{"formula": "TiLa₂MgO₆", "sg": "P2₁/c", "case": "(010)-oriented surface, 8.4 Å thick film", "xc": "DFT-PBEsol", "surface energy [J/m²]": 1.2}
{"formula": "Mo₂W₂Se₃Te₅", "sg": "Pm", "xc": "optB88-vdW", "density of states within about 0.4 eV of the Fermi level [states/eV per atom]": 0.300}